Simulation summary

formula	space group	system	method	energy difference ΔE with respect to the unstrained lattice [meV/atom]	mean biaxial stress (tension positive) [GPa]
Mg3ZnO4	Cmmm	+1% biaxial strain in the (001) plane	GGA-PBEsol	1.935	3.545